1. Ca4Au5Si3 in Cm, neutral Au vacancy (site 3 of 5), 36-atom cell, from the pure elements: hybrid DFT (HSE06) (remark: doubtful: it includes the strain energy of another functional's geometry) energy of formation 1.45 eV
2. Mg₂LaSi₂ in P4/mmm, No. 123, neutral missing Si atom, supercell size: 40 atoms, reference: pure elements: r2SCAN+SOC (remark: doubtful: it includes the strain energy of another functional's geometry) energy of formation 1.39 eV